Calculated properties

Li2PbMgO4 in I-4m2
functional: r²SCAN
E_f: -1.9 eV/atom

NaNbF6 in Fm-3m
functional: r²SCAN
theoretical density: 2.63 g/cm³
formation energy with respect to competing phases: -47 meV per atom
energy of cohesion: 4.96 eV/atom

monoclinic Ga4NiCuS8 in No. 5
functional: r²SCAN
theoretical VBM–CBM gap: 0.1 eV

trigonal BiAgTe2 in No. 156, without spin polarization
functional: r2SCAN+rVV10
E_f: -0.2 eV/atom

orthorhombic Cu5LaSi3 in No. 63
functional: r²SCAN
E_f: -0.3 eV/atom

orthorhombic Mn2LiKO4 in No. 63
functional: r2SCAN+U+rVV10
E_f: -2.0 eV/atom

cubic RhF6 in No. 229
functional: r²SCAN
E_f: -1.4 eV/atom

cubic Ga2ZnSe4 in No. 227
functional: HSE06+D3
E_f: -0.6 eV/atom